Computed values

Formula  Symmetry  System  Functional  Remark  Result
Dy2OS2  Pnma  F on S's site, site 4c at 0.4 0.25 0.01, in the growth that favours it most  r2SCAN with HSE06 band edges  further charges may be stable  formation energy at the VBM for charge state +1 -1.56 eV
silicon(IV) selenide  I4/mcm, No. 140  P at the Si position, at the chemical potential limit most favorable to the defect  r2SCAN+rVV10 with HSE06 band edges  -  formation energy at the VBM for charge state +1 -0.10 eV; formation energy at the VBM for charge state 0 0.96 eV; formation energy at the VBM for charge state -1 2.69 eV
Ti₂Ni₂AlBi  I-42d, No. 122  C at the Bi position, at the chemical potential limit most favorable to the defect  r2SCAN with HSE06 band edges  further charges may be stable  formation energy at the VBM for charge state 0 5.78 eV; formation energy at the VBM for charge state -1 6.00 eV
Li2Ti6O13  C2/m  F on O's site, site 4i at 0.16 0 0.9, in the growth that favours it most  r2SCAN with HSE06 band edges  further charges may be stable  formation energy at the VBM for charge state +1 -3.20 eV; formation energy at the VBM for charge state 0 0.67 eV
Ga8As7P  F-43m  P on Ga's site, site 16e at 0.13 0.13 0.13, in the growth that favours it most  r2SCAN with HSE06 band edges  further charges may be stable  formation energy at the VBM for charge state +2 0.54 eV; formation energy at the VBM for charge state +1 1.08 eV; formation energy at the VBM for charge state 0 1.94 eV
Ba₃(BO₃)P  P6₃/mmc, No. 194  S at the P position, at the chemical potential limit most favorable to the defect  r2SCAN with HSE06 band edges  -  formation energy at the VBM for charge state +1 -1.12 eV; formation energy at the VBM for charge state 0 1.09 eV
In2AsP  P-4m2  C on P's site, in the growth that favours it most  r2SCAN+rVV10 with HSE06 band edges  -  formation energy at the VBM for charge state 0 2.97 eV; formation energy at the VBM for charge state -1 2.99 eV
stannite copper cadmium tin selenide  I-42m, No. 121  H interstitial, at the chemical potential limit most favorable to the defect  r2SCAN with HSE06 band edges  -  formation energy at the VBM for charge state +1 1.02 eV; formation energy at the VBM for charge state 0 1.62 eV; formation energy at the VBM for charge state -1 2.67 eV
tungsten disulphide  P-6m2, No. 187  Re at the W position, Wyckoff site 2h, x = 1/3, y = 2/3, z = 0.32, optimal growth conditions for forming this defect  r2SCAN+rVV10 with HSE06 band edges  -  formation energy at the VBM for charge state +1 0.11 eV; formation energy at the VBM for charge state -1 2.67 eV
Zn₃TeSe₂  Cc, No. 9  F at the Se position, 4a site, fractional coordinates 0.39, 0.25, 0.63, growth limit where the defect forms most readily  r2SCAN+rVV10 with HSE06 band edges  -  formation energy at the VBM for charge state +1 0.33 eV; formation energy at the VBM for charge state 0 2.35 eV; formation energy at the VBM for charge state -1 3.35 eV
AgHg₂AlTe₄  I-42m, No. 121  Hg antisite on the Ag site, at the chemical potential limit most favorable to the defect  r2SCAN+rVV10 with HSE06 band edges  -  formation energy at the VBM for charge state +1 -0.49 eV; formation energy at the VBM for charge state 0 0.48 eV; formation energy at the VBM for charge state -1 2.13 eV
walstromite (BaCa₂Si₃O₉)  -  O vacancy defect, 2i site at (0.23, 0.6, 0.88), under the growth conditions most favorable for the defect  r2SCAN with HSE06 band edges  further charges may be stable  formation energy at the VBM for charge state +2 -4.01 eV; formation energy at the VBM for charge state +1 -1.42 eV; formation energy at the VBM for charge state 0 1.09 eV; formation energy at the VBM for charge state -1 7.32 eV; formation energy at the VBM for charge state -2 14.15 eV
Ba2TeSe2  I4/mmm  P on Se's site, in the growth that favours it most  r2SCAN+rVV10 with HSE06 band edges  -  formation energy at the VBM for charge state +1 2.07 eV; formation energy at the VBM for charge state 0 2.27 eV; formation energy at the VBM for charge state -1 3.03 eV
MnP4  Cc  Mn vacancy, site 4a at 0.22 0.23 0.22, in the growth that favours it most  r2SCAN with HSE06 band edges  further charges may be stable  formation energy at the VBM for charge state -1 2.55 eV; formation energy at the VBM for charge state -2 3.70 eV
Y₂ScInS₆  R3, No. 146  F at the S position, Wyckoff site 9b, x = 0.04, y = 0.35, z = 0.77, growth conditions minimizing the defect formation energy  r2SCAN with HSE06 band edges  -  formation energy at the VBM for charge state +1 -0.89 eV; formation energy at the VBM for charge state -1 3.83 eV
AgCu2NbSe4  P-42m  F on Se's site, in the growth that favours it most  r2SCAN+rVV10 with HSE06 band edges  -  formation energy at the VBM for charge state +1 1.49 eV; formation energy at the VBM for charge state 0 2.77 eV; formation energy at the VBM for charge state -1 4.67 eV
lithium carbodiimide  I4/mmm, No. 139  Ca at the Li position, at the chemical potential limit most favorable to the defect  r2SCAN with HSE06 band edges  -  formation energy at the VBM for charge state +1 -1.30 eV; formation energy at the VBM for charge state 0 2.76 eV; formation energy at the VBM for charge state -1 7.10 eV
Ge(TeO3)2  P21/c  Cl on O's site, site 4e at 0.19 0.09 0.24, in the growth that favours it most  r2SCAN with HSE06 band edges  -  formation energy at the VBM for charge state +1 -0.92 eV; formation energy at the VBM for charge state 0 2.21 eV; formation energy at the VBM for charge state -1 6.31 eV
Li₂CdSiS₄  Pmn2₁, No. 31  Si vacancy defect, at the chemical potential limit most favorable to the defect  r2SCAN with HSE06 band edges  further charges may be stable  formation energy at the VBM for charge state +3 -0.26 eV; formation energy at the VBM for charge state +2 -0.52 eV; formation energy at the VBM for charge state +1 0.86 eV; formation energy at the VBM for charge state 0 2.43 eV; formation energy at the VBM for charge state -1 4.65 eV; formation energy at the VBM for charge state -2 6.12 eV
Ag₂BiO₃  Pnn2, No. 34  N at the O position, Wyckoff 4c, x = 0.2, y = 0.82, z = 0.82, at equilibrium with the competing phases the host would decompose into  r2SCAN with HSE06 band edges  -  formation energy at the VBM for charge state +3 3.58 eV; formation energy at the VBM for charge state +2 3.75 eV; formation energy at the VBM for charge state +1 4.43 eV; formation energy at the VBM for charge state 0 5.05 eV; formation energy at the VBM for charge state -1 5.26 eV
Mg₂SnSiAs₄  I-4, No. 82  vanadium at the Sn position, at the chemical potential limit most favorable to the defect  r2SCAN+rVV10 with HSE06 band edges  -  formation energy at the VBM for charge state +1 1.41 eV; formation energy at the VBM for charge state 0 1.56 eV; formation energy at the VBM for charge state -1 2.40 eV; formation energy at the VBM for charge state -2 4.60 eV
Cd2TeSe  I-42d  Se on Cd's site, in the growth that favours it most  r2SCAN+rVV10 with HSE06 band edges  further charges may be stable  formation energy at the VBM for charge state +2 1.66 eV; formation energy at the VBM for charge state +1 1.71 eV; formation energy at the VBM for charge state 0 1.94 eV; formation energy at the VBM for charge state -1 3.29 eV; formation energy at the VBM for charge state -2 4.59 eV
AgTaO3  R-3c  V on Ta's site, in equilibrium with the phases into which the crystal would decompose  r2SCAN with HSE06 band edges  further charges may be stable  formation energy at the VBM for charge state -2 5.64 eV; formation energy at the VBM for charge state -3 8.64 eV
AgInTeSe  Cc  In vacancy, in the growth that favours it most  r2SCAN+rVV10 with HSE06 band edges  -  formation energy at the VBM for charge state +3 2.44 eV; formation energy at the VBM for charge state +2 2.23 eV; formation energy at the VBM for charge state +1 2.04 eV; formation energy at the VBM for charge state 0 2.29 eV; formation energy at the VBM for charge state -2 3.05 eV; formation energy at the VBM for charge state -3 4.13 eV